Simulation summary

crystal	symmetry	system	measured	functional	result
triclinic PdNi7Si8	P-1, #2	carbon in an interstitial position (C_{i})	-	DFT (r2SCAN)	binding energy for single-C insertion -2.82 eV; volume change on inserting one C atom 8.7 Å3; change in total magnetic moment of the cell on adding one C atom 0.00 μB
orthorhombic ZnLa3O (130) surface	Cmcm, #63	-	-	r2SCAN+rVV10	work function Φ 2.78 eV
hexagonal GaSr3Na3As4	P6_3mc, #186	-	-	an optimally tuned hybrid (PBE-based, with a spin-orbit correction)	calculated optimally tuned hybrid-functional separation between the lowest direct gap and the fundamental gap 0.00 eV
orthorhombic GaCd2CuSe4	Pmn2_1, #31	-	-	DD-r2SCANH with spin-orbit coupling	calculated band gap Eg 1.35 eV
scheelite-type LaAsO4	-	-	-	hybrid DFT (HSE06)	calculated Eg^dir 6.35 eV; density 5.79 g/cm3; energy relative to competing phases 9 meV per atom
CaCuO2	P4/mmm	-	ordered moment = 0.51 μB (for Cu)	r2SCAN+rVV10	maximum local magnetic moment 0.47 μB; net magnetization 0.00 T; E(lowest non-FM order) − E(FM) -39 meV per magnetic atom
cubic Cs2CdFeC6N6	Fm-3m, #225	-	-	DFT (r2SCAN)	self-trapped hole level depth 1.44 eV; STH binding energy 0.66 eV
tetragonal Pt5CoFe2	P4/mmm, #123	-	-	DFT (r2SCAN)	maximum local magnetic moment 3.50 μB; net magnetization 1.10 T; magnitude of the spin polarization at the Fermi level 30 %; E(lowest non-FM order) − E(FM) 32 meV per magnetic atom
rhombohedral DyLiSe2 (10-14) surface	R-3m, #166	-	-	r2SCAN+rVV10	E_surf 0.59 J m-2
monoclinic Ga2Ag2Se3S	C2, #5	-	-	HSE06 with spin-orbit coupling	offset of the lowest direct bandgap above the fundamental bandgap (HSE06 hybrid functional with spin–orbit interaction) 0.00 eV; HSE06 band gap reduction due to spin-orbit coupling 0.04 eV
orthorhombic NiLa3	Pnma, #62	-	-	r2SCAN+rVV10	modulus of rigidity 14 GPa; Young's modulus 37 GPa
Pr6SiP4	Cmcm	-	-	r2SCAN+rVV10	enthalpy of formation -1.46 eV atom⁻¹